DFT results

We ran HSE06+D3 on tetragonal Pb$_2$InBr$_5$ (I4/mcm) and found that its net magnetization is 0.00 μB/atom.